{"compound": "tetragonal indium", "space_group": "I4/mmm, #139", "method": "PET-MAD-S 1.6 (machine-learned potential)", "second-order elastic constant C11 [GPa]": 41.09, "second-order elastic constant C12 [GPa]": 35.39, "second-order elastic constant C13 [GPa]": 35.50, "second-order elastic constant C33 [GPa]": 48.49, "second-order elastic constant C44 [GPa]": 3.69, "experimental value": "C11 44.5 GPa (single crystal, 293 K), C12 39.5 GPa (single crystal, 293 K), C13 41.2 GPa (tetragonal, single crystal), C33 44.6 GPa (tetragonal, In type), C44 6.51 GPa (single crystal, 300 K)"}
{"compound": "Fe3Ni2", "space_group": "R-3m", "method": "EAM (force field)", "second-order elastic constant C11 [GPa]": 446.1, "second-order elastic constant C12 [GPa]": 186.2, "second-order elastic constant C13 [GPa]": 129.9, "second-order elastic constant C33 [GPa]": 489.9, "second-order elastic constant C44 [GPa]": 103.8}
{"compound": "TiNbC", "space_group": "P3m1", "method": "PBE", "remark": "doubtful: the cell is unstable against strain in DFT", "second-order elastic constant C11 [GPa]": 375.4, "second-order elastic constant C12 [GPa]": 93.97, "second-order elastic constant C13 [GPa]": 80.28, "second-order elastic constant C33 [GPa]": 330.4, "second-order elastic constant C44 [GPa]": -50.60}
{"compound": "rhombohedral ordered NaTa0.5Nb0.5S3", "space_group": "R3, #146", "method": "MACE-MPA-0 (machine-learned potential)", "second-order elastic constant C11 [GPa]": 76.81, "second-order elastic constant C12 [GPa]": 48.75, "second-order elastic constant C13 [GPa]": 32.58, "second-order elastic constant C33 [GPa]": 63.77, "second-order elastic constant C44 [GPa]": -4.46, "frequency of the highest optical mode at Γ in the computed cell [cm-1]": 445.5}
{"compound": "body-centered cubic ruthenium metal", "method": "MACE-MPA-0 (machine-learned potential)", "second-order elastic constant C11 [GPa]": 16.38, "second-order elastic constant C12 [GPa]": 347.1, "second-order elastic constant C44 [GPa]": 150.7}
{"compound": "CdH2", "space_group": "Fm-3m", "method": "r2SCAN", "remark": "doubtful", "second-order elastic constant C11 [GPa]": 39.14, "second-order elastic constant C12 [GPa]": 72.00, "second-order elastic constant C44 [GPa]": -20.35}
{"compound": "tetragonal ordered Zr0.5Ti0.5Sn0.5Si0.5O4", "space_group": "I-4m2, #119", "method": "SevenNet-0 (machine-learned potential)", "second-order elastic constant C11 [GPa]": 260.5, "second-order elastic constant C12 [GPa]": 84.77, "second-order elastic constant C13 [GPa]": 123.5, "second-order elastic constant C33 [GPa]": 431.7, "second-order elastic constant C44 [GPa]": -234.5, "frequency of the highest optical mode at Γ in the computed cell [cm-1]": 887.9}
{"compound": "trigonal Sn2Si6C7Ge", "space_group": "P3m1, #156", "method": "PET-OMAD-S (machine-learned potential)", "second-order elastic constant C11 [GPa]": 236.8, "second-order elastic constant C12 [GPa]": 123.7, "second-order elastic constant C13 [GPa]": 112.8, "second-order elastic constant C33 [GPa]": 259.2, "second-order elastic constant C44 [GPa]": -34.23}
{"compound": "RuPd2NiGe2", "space_group": "P4/nmm", "method": "SevenNet-0 (machine-learned potential)", "second-order elastic constant C11 [GPa]": 171.9, "second-order elastic constant C12 [GPa]": 161.0, "second-order elastic constant C13 [GPa]": 141.3, "second-order elastic constant C33 [GPa]": 264.2, "second-order elastic constant C44 [GPa]": -12.15}
{"compound": "HfTiSi2C4", "space_group": "P3m1", "method": "PBE", "remark": "doubtful: the cell is unstable against strain in DFT", "second-order elastic constant C11 [GPa]": 300.1, "second-order elastic constant C12 [GPa]": 105.7, "second-order elastic constant C13 [GPa]": 92.32, "second-order elastic constant C33 [GPa]": 352.9, "second-order elastic constant C44 [GPa]": -32.09}
{"compound": "KLiTa2O6", "space_group": "R3", "method": "SevenNet-0 (machine-learned potential)", "second-order elastic constant C11 [GPa]": 100.0, "second-order elastic constant C12 [GPa]": 77.01, "second-order elastic constant C13 [GPa]": 39.01, "second-order elastic constant C33 [GPa]": 201.1, "second-order elastic constant C44 [GPa]": -452.8}
{"compound": "tetragonal intermetallic NiAgIn4", "space_group": "I422, #97", "method": "SevenNet-0 (machine-learned potential)", "second-order elastic constant C11 [GPa]": 64.74, "second-order elastic constant C12 [GPa]": 56.64, "second-order elastic constant C13 [GPa]": 50.37, "second-order elastic constant C33 [GPa]": 69.98, "second-order elastic constant C44 [GPa]": -1.48}